Simulation summary

AuTl2Bi in Cmcm | vdW-DF-cx | magnetic moment 0.0 μB per atom
Sc2MnH6 in Fm-3m | DFT (r2SCAN) | magnetic moment 0.1 μB per atom
TmCuO2 in P3m1 | DFT (r2SCAN) (remark: 4f moments left out) | magnetic moment 0.0 μB per atom
Pd5Au2Sn in I4/mmm | r2SCAN+rVV10 | magnetic moment 0.0 μB per atom
YMnW2O8 in P-1 | r2SCAN+U | magnetic moment 0.0 μB per atom
maricite-type AgMnVO4 | r2SCAN+U | magnetic moment 0.0 μB per atom
Zn2Ge2AsP3 in C2 | DFT (r2SCAN) | magnetic moment 0.0 μB per atom
SrDy2O4 in Pnma | DFT (r2SCAN) (remark: 4f moments left out) | magnetic moment 0.0 μB per atom
Cs2Zr(BO3)2 in R-3m | DFT (r2SCAN) | magnetic moment 0.0 μB per atom
DyGaO3 in Pnma | DFT (r2SCAN) (remark: 4f moments left out) | magnetic moment 0.0 μB per atom
Y4Sb3S in R-3m | r2SCAN+rVV10 | magnetic moment 0.0 μB per atom
In2SeS2 in I41md | r2SCAN+rVV10 | magnetic moment 0.0 μB per atom